single Mn adatom at a triangular-microfacet step edge (B step) on the (111) face of Ag by transition-state theory on r2SCAN+rVV10 (remark: this method missed its lab check on barriers; the prefactor is assumed, and may be tenfold off) => kex,down per path (T = 25 °C) 6.3e+10 s⁻¹
isolated Zr adatom at the A-type step (square microfacet) of Ir(111) by transition-state theory on PBEsol with r2SCAN+rVV10's prefactor (remark: the same calculation in r2SCAN+rVV10 missed its lab check on barriers; the prefactor is assumed, and may be tenfold off) => kex,down per path (T = 25 °C) 0.012 s⁻¹, kex,down per path (T = 100 °C) 9.4 s⁻¹, kex,down per path (T = 250 °C) 18000 s⁻¹, kex,down per path (T = 400 °C) 1.2e+06 s⁻¹